Computed values

O vacancy with added NH near the interface of Si4O5N2 on Si(001), 0.3 Å into the amorphous Si4O5N2 from interface 1
functional: r²SCAN
remark: one site in one model; not checked against measurements
passivation reaction energy (negative if exothermic) exchanging atoms with N2 molecules and H2 molecules (Fermi level at mid-gap of Si): -2.19 eV
passivation reaction energy (negative if exothermic) from NH3, releasing H2 (Fermi level at mid-gap of Si): -1.20 eV

decomposition of surface-bound CH₂CCH to CH₂C* and CH* on Ru/Si-terminated CsCl-type RuSi (110)
functional: rev-vdW-DF2
remark: not checked against measurements
reaction energy with each species adsorbed separately: 0.01 eV